PBEsol predicts that monoclinic Co3SiGe3 (#8) (remark: doubtful: the cell and its end members may not have kept one structure) has an energy of mixing from Co3Ge4 and Co3Si4 in the C2/m structure of 5.312 meV/atom.